Simulation summary

formula; space group; case; functional; remark; result
Si3Ge (space group P-4m2) with 4.17% of the Si atoms replaced by In (1.5×10²¹ cm⁻³); -; ordered alloy, periodic array of neutral dopants, site beside 2 Si and 2 Ge, at the undoped r2SCAN lattice, site symmetry mm2, no spin-orbit coupling; TASK on r2SCAN geometries; "not checked against measurements; another form is close in energy, and other methods may prefer it"; "Fermi level position below the valence band maximum 0.420 eV; energy difference between the conduction band edge and the Fermi level (E_c − E_F) 0.966 eV"
aqueous [CrO4]²⁻; -; tetrahedral, singlet; B3LYP-D4/C-PCM with no outer waters; -; highest ν_harm 898 cm⁻¹
corundum (Al2O3); -; complex of an interstitial hydrogen atom and nitrogen replacing oxygen, charge +1, spin 1/2, about C1 symmetry, nucleus: Al with 5 O at 1.78 to 1.99 Å and 1 N at 2.22 Å, 2.22 Å from the atom with the most spin; HSE06; the isotropic part lacks core polarization; "a_iso(²⁷Al) -17.4 MHz; ²⁷Al anisotropic hyperfine constant b (A∥ = a + 2b) 2.52 MHz"
amorphous HfO2 between Ti3AlC(001) electrodes; -; model's 3 Al atoms bonded to seven Ti and one O in the electrode in a stack; PBEsol on r2SCAN geometries; "atoms' shifts narrowly missed their lab check; one small model of the interface; the stack's own moments are left out; the frozen core made Al's shifts 12% off in test molecules"; "mean initial-state Al 2p BE shift vs. the mean BE inside the electrode 0.49 eV; minimum initial-state Al 2p core-level shift relative to the mean line inside the electrode 0.36 eV; max. initial-state Al 2p BE shift vs. the mean BE inside the electrode 0.61 eV"
low-density amorphous structure of InGaZnO4 at 5.24 grams per cubic centimetre; -; "Ga atom (bonded to 4 O; 3.67 Å from the defect) at an O vacancy holding two H (charge 0; as two H on metals; the missing O was bonded to 2 Ga and 2 Zn; nearest metals Ga at 1.8 Å, Zn at 2.1 Å, Ga at 2.7 Å, Zn at 2.7 Å and Zn at 3.6 Å)"; HSE06 on r2SCAN geometries; "such values missed their lab check; a learned potential made the glass; includes a lasting rearrangement of the glass"; gallium-71 quadrupolar coupling C_Q -9.6 MHz
gas-phase reaction WCl5(NHMe2) → WCl5 + HNMe2; -; -; a collision-limit estimate on ωB97M-V//PBE0-D3(BJ); "not checked against measurements; spin-orbit coupling is treated only roughly"; "upper bound on log10(k∞/s⁻¹) at 200 °C 4.4; upper bound on log10(k∞/s⁻¹) at 300 °C 6.9; upper bound on log10(k∞/s⁻¹) at 400 °C 8.5"
fluorine-passivated β-Ga2O3(010) with 11.6 fluorine atoms per nm²; -; "ligand transfer F* + AlCl(CH3)2 → Cl* + AlF(CH3)2, which hands Cl to a top Ga atom (originally bonded to 3 F and 2 O; already with 2 Cl in place of as many F), surface unit cell of 1.37 nm²"; r2SCAN+rVV10; the surface is metastable, as it has a lower form; "QTAIM charge of the reacting Ga atom in the transition state 1.91 e; QTAIM charge of the reacting F atom in the transition state -0.85 e; QTAIM charge of the reacting Al atom in the transition state 2.44 e; QTAIM charge of the reacting Cl atom in the transition state -0.65 e"
gaseous bis(cyclopentadienyl)iron (FeCp2); -; "C atom (bonded to H, 2 C and Fe; one of 10 alike), one molecule in free space"; r2SCAN ΔSCF on r2SCAN+rVV10 geometries; -; "vacuum-referenced C 1s core-level binding energy calibrated against one experimental peak 290.05 eV; C 1s chemical shift referenced to the carbon atom bonded to 4 H in the free CH4 molecule -0.79 eV; C 1s initial-state shift vs. C bound to 4 H in CH4(g) 0.79 eV; screening contribution to the C 1s binding energy shift with respect to C bound to 4 H atoms in gaseous CH4 -1.58 eV"
gaseous IrBr(CO)2⁺; -; cation of: bromodicarbonyliridium; ωB97M-V//ωB97X-D3(BJ); -; GS spin multiplicity 2
Si36O75H6 model of amorphous SiO2 with a 1:6 OH-to-Si ratio; -; reaction Si-O + HCl → Si-Cl + H-O of one molecule with one Si-O bond, one 1.64 Å bond taken as typical, in a 132° Si–O–Si linkage with 4 O on the attacked Si and 2 Si on the leaving-group O, on reaching the transition state; r2SCAN+rVV10; "the glass is a bond-switching model; the highest of 2 saddles"; "imaginary wavenumber ν̃‡ with the spectator glass atoms fixed 722 cm⁻¹; distance between the attacked Si and the leaving O 1.72 Å; Si···Cl separation of the attacked centre and the guest molecule's Cl 2.58 Å; distance between the Cl of the molecule and the transferred H 1.64 Å; leaving O–transferred H separation 1.17 Å"
product complex of the gas-phase ligand exchange Ir(acac)(cod) + Si2H6 → IrH(cod) + CH3C(O)CHC(CH3)OSiH2SiH3; -; "singlet; acac: acetylacetonate, cod: 1,5-cyclooctadiene"; PBE0-D3(BJ)//ωB97X-D3(BJ); not checked against measurements; enthalpy relative to the separated reactants at 298 K -94.6 kJ mol⁻¹
NiAl; Pm-3m; free-standing 1.29 nm thick (100) film, 9 atomic layers, both faces Al-terminated, with 6.1 H atoms/nm² adsorbed in an ordered layer on the top face; RPBE on rescaled r2SCAN geometries; -; density of states at the Fermi energy per conductor atom 0.586 states/(eV atom)
gas-phase dissociation InCl2(OSiMe3)⁺ → InCl2 + OSiMe3⁺ (rearranged); -; -; ωB97M-V//ωB97X-D3(BJ); not checked against measurements; ΔE of dissociation at 0 K 0.53 eV
initial adduct of WCl5 with B(OH)(OSiH3)2 in their gas-phase reaction to form W(OB(OSiH3)2)Cl4 and HCl; -; "doublet; second reactant: a molecular model of boron's hydroxyl; surface modeled: silica"; ωB97M-V//ωB97X-D3(BJ); "not checked against measurements; strong spin-orbit coupling is left out"; enthalpy relative to the separated reactants at 298 K -59.3 kJ mol⁻¹
ZrO2(-111) (monoclinic, hydroxylated, bridging OH at 4.5 nm⁻²); -; "O atom (in C4H10O3P; bonded to P; accepting an H bond from O) of reacted BuPO3H2 (split into C4H10O3P (on Zr) and H (on O)), adsorbed at an areal density of 0.75/nm²"; PBEsol ΔSCF on r2SCAN+rVV10 geometries; "its lab check passed, but had no case like this; other products may be lower"; "O 1s XPS peak position on a binding-energy scale zeroed at the adsorbate-free surface's vacuum level and calibrated with one measured line 535.73 eV; O 1s binding energy shift relative to the substrate peak 0.90 eV"
the gas-phase oxidative addition Mo(CO)5 + SiH2Cl2 → Mo(SiH2Cl)Cl(CO)5; -; -; ωB97X-D3(BJ); -; Hirshfeld atomic charge q(Mo) in the product 0.24 e